Simulation summary

Within r2SCAN, Ag2GaBO4 (P-1) is found to have an E_f of -1.5 eV per atom.

Within r2SCAN, CaNi5H7 (P63mc) is found to have a mass density of 5.46 g cm⁻³, an energy above the lowest-energy combination of other phases of 49 meV atom⁻¹, an energy of cohesion of 3.39 eV per atom and a D(EF) of 0.37 per eV per atom.

Within r2SCAN, CaBi2TeSe3 (C2/m) is found to have an E_f of -0.9 eV per atom.

Within r2SCAN+rVV10, AgTiS2 (R-3m) is found to have a computed band gap of 0.0 eV.

Within r2SCAN+rVV10, Bi3InTe6 (Pm) is found to have an E_f of -0.3 eV per atom.

Bi2IrO5 (Pc) was studied in r2SCAN+rVV10, where its mean atomic volume equals 14 A^3/atom.

Within r2SCAN, Ir2O3F (P-1) is found to have a mass density of 11.34 g cm⁻³, an energy above the lowest-energy combination of other phases of 66 meV atom⁻¹, an energy of cohesion of 4.93 eV per atom and a D(EF) of 0.43 per eV per atom.

ScRu3Ge (Pnma) was studied in r2SCAN, where its E_f equals -0.5 eV per atom.

BSe (P63/mmc) (non-spin-polarized) was studied in r2SCAN+rVV10, where its mass density equals 4.59 g cm⁻³ and its energy of cohesion equals 4.71 eV per atom.

Within r2SCAN, In2Sn3Si2 (Cmc21) is found to have an E_f of 0.2 eV per atom.

MnO3 (Ama2) was studied in r2SCAN, where its highest magnetic moment on any atom equals 0.65 Bohr magnetons, its saturation magnetic polarisation Js equals 0.00 T and its FM stabilisation energy against the most favourable competing order equals -33 meV per magnetic atom.

The (1 1 1) surface of Mg2FeH6 (Fm-3m) (non-spin-polarized) was studied in r2SCAN, where its IP equals 4.4 eV.

Within r2SCAN, Hf7Co6Cu2Sb8 (Imm2) is found to have an E_f of -0.6 eV per atom.

Ga5TiO4 (P63/mmc) was studied in r2SCAN, where its E_f equals -1.5 eV per atom.

Within HSE06, ZrSiO4 (I41/amd) is found to have a computed direct gap Eg^dir of 6.73 eV and a computed electronic band gap Eg with SOC included of 6.45 eV. As measured, it has a band gap of 6.5 eV (body-centred tetragonal, approximate).

Within HSE06+D3, AlTiSe3 (Cmc21) is found to have an E_f of -1.1 eV per atom.

Within r2SCAN+U+rVV10, Nb2VO7 (C2) (remark: the magnetic order is undecided) is found to have a highest magnetic moment on any atom of 0.74 Bohr magnetons, a saturation magnetic polarisation Js of 0.09 T and a FM stabilisation energy against the most favourable competing order of 0.0 meV per magnetic atom.

MnAu6Zn (Pcca) was studied in r2SCAN, where its mean atomic volume equals 17 A^3/atom.

BiNi2AlO6 (Pna21) was studied in r2SCAN+U+rVV10, where its magnetic moment per atom equals 0.0 μB/atom.

Within r2SCAN, Fe2AgGe (P-3) is found to have a mass density of 8.50 g cm⁻³, an energy above the lowest-energy combination of other phases of 38 meV atom⁻¹, an energy of cohesion of 4.03 eV per atom and a D(EF) of 0.39 per eV per atom.

Within r2SCAN+U, CuCd3O4 (Pmma) is found to have a bulk modulus B of 148 GPa.

Cu12ZrV4Se16 (I-43m) was studied in r2SCAN, where its bulk modulus B equals 38 GPa.

Within r2SCAN+U, CoIrO3 (P-421m) is found to have a highest magnetic moment on any atom of 2.48 Bohr magnetons, a saturation magnetic polarisation Js of 0.02 T, a modulus of the electron spin polarization P(EF) of 3 % and a FM stabilisation energy against the most favourable competing order of -105 meV per magnetic atom.

Ni6Si2B (P-62m) was studied in r2SCAN, where its magnetic moment per atom equals 0.0 μB/atom.

The (100) surface of HfTaOs4Al2 (P4/mmm) was studied in r2SCAN, where its surface energy per unit area equals 2.8 J/m².

The (12-32) surface of TiMo6Mn (R-3m) was studied in PBEsol, where its surface energy per unit area equals 3.3 J/m².

CuNiF8 (C2/c) was studied in r2SCAN, where its bulk modulus B equals 48 GPa.

Within HSE06, BeZnP2 (Pca21) is found to have a computed direct gap Eg^dir of 1.92 eV.

Within r2SCAN, Ni8Pt (P-3m1) is found to have a bulk modulus B of 214 GPa.

Within r2SCAN+rVV10, InMo2N3 (P21) is found to have a computed band gap of 0.0 eV.

PdGa2O5 (C2/c) was studied in r2SCAN, where its E_f equals -1.5 eV per atom.

HgReO3 (P21/m) was studied in r2SCAN+rVV10 (remark: the magnetic order is undecided), where its magnetic moment per atom equals 0.1 μB/atom.